When the etch step *InF + F2(g) → *InF-F + F (on 1 As), where F is shared with In (F2 splitting its F-F bond; once the site has reacted with 1 F2) on clean InAs(110) (1.57 nm² surface cell) is calculated with ωB97M-V//r2SCAN+rVV10 (remark: not checked against measurements), the reaction energy (from the separated reactants to the product) is -5.60 eV.

When the reaction P-O + H2S → P-SH + H-O of one molecule with one P-O bond in B- and P-doped silica glass with B:P:Si = 3:2:14 (simulated as Si28B6P4O75) (single representative site, bond length 1.56 Å, bond angle 134° at the leaving O, nearest neighbors 4 O for the attacked P and 1 P and 1 Si for the leaving O) is calculated with rev-vdW-DF2 on r2SCAN+rVV10 geometries (remark: the same calculation in r2SCAN+rVV10 missed its lab check on reaction energies; the glass is a bond-switching model), the reaction energy (from the free gas and the empty glass, negative if favourable) is 0.73 eV.